According to HSE06@PBE, monoclinic HgZnGa₄S₈ in C2, no. 5 (at 6 GPa) has a calculated band gap of 2.9 eV. According to HSEsol, a two-dimensional structure of HfZrSeS₃O₂ (ε_biax = +1% in plane) has a calculated band gap of 2.4 eV.